Calculated properties

## C10H7Bi3 in P-1, on the lattice of C10H7Sb3
B3LYP results
remark: doubtful: the k-mesh, or the interpolation on it, may be too coarse
computed bandgap: 1.40 eV

## CHN5O3 in Cc
PBEsol results
remark: doubtful: it includes the strain energy of another functional's geometry
heat of formation: -0.03 eV/atom

## Ba4Ge3O10 in I4/mmm, no. 139
rigid-ion Morse (force field) results
mean atomic volume: 13.1 Å3/atom

## RuPt in P4/mmm, no. 123, [001]–[100] shear strain: +2.25%
r2SCAN-L results
density of states within about 0.2 eV of the Fermi energy: 1.470 states/eV per atom
average band velocity magnitude at EF: 4.444 10⁵ m/s
E_strain: 4.532 meV/atom
shear stress: 4.297 GPa

## Ag4SO5 in I4/m, no. 87
r2SCAN results
density of states within about 0.2 eV of the Fermi energy: 0.527 states/eV per atom

## ZrSnS2Se2 in Cm, -1.5% biaxial strain in the (010) plane
r2SCANh results
computed direct band gap: 0.733 eV

## ZrMoCrN3 in Imm2, no. 44
N12 results
heat of formation: -0.57 eV/atom

## CsIrS2 in R3m, no. 160
PBEsol+SOC results
harmonic mean of the directional hole effective masses: 1.019 m_0

## OsRhPtNi in Pmmm, no. 47, ε_biax = +3.6% in the (010) plane
MACE-MPA-0 (machine-learned potential) results
mean atomic volume: 14.3 Å3/atom

## Li3UO4 in Pmmm, no. 47
PBEsol results
mean atomic volume: 11.3 Å3/atom

## K3Mg2F7 in I4/mmm, no. 139
DD-RSH-CAM results
strong-absorption edge at α = 10 × 10⁴ cm⁻¹: 13.85 eV
optical reflectivity at a wavelength of 589 nm: 1.825 %
optical constant n at 589 nm: 1.312
absorption index k at 589 nm: 0.000
optical constant n at 193 nm: 1.334
absorption index k at 193 nm: 0.000

## TiNi6Ga in P4/mmm, no. 123, [100]–[001] shear strain: +1.8%
HSE12s results
density of states within about 0.2 eV of the Fermi energy: 0.447 states/eV per atom
E_strain: 1.412 meV/atom
shear stress: 2.267 GPa